optB88-vdW//r²SCAN+rVV10 run on bare TiN(100), reaction [C4H9S]* + Ru(acac)2(CO)2 → [C4H9S]Ru(acac)2(CO)* + CO (Ru(acac)2(CO)2 = bis(acetylacetonato)dicarbonylruthenium) at a full inhibitor layer of butanethiol (bound by BuSH → C4H9S* + ½ H2; 5.6 per nm²), 1.78 nm² cell (remark: not checked against measurements; from a constrained structure, not a true saddle; the reference layer relaxed to a lower form) finished: transition-state energy relative to the separated reactants = 6.08 eV, surface reaction barrier starting from the adsorbed state = 6.73 eV
optB88-vdW//r²SCAN+rVV10 run on bare Ru(0001) surface, reaction Ru(tmm)(CO)3 → Ru(tmm)(CO)2* + CO* (Ru(tmm)(CO)3 = tricarbonyl(trimethylenemethane)ruthenium) at a full inhibitor layer of benzenethiol (bound by PhSH → C6H5S* + ½ H2; 1.9 per nm²), surface cell area 1.57 nm² (remark: not checked against measurements; the inhibitors move aside, over an unknown barrier; the top may be a constrained point on the way into the layer) finished: transition-state energy relative to the separated reactants = 0.10 eV, TS energy on the inhibited surface relative to that on the uninhibited surface, each at its best site = 3.25 eV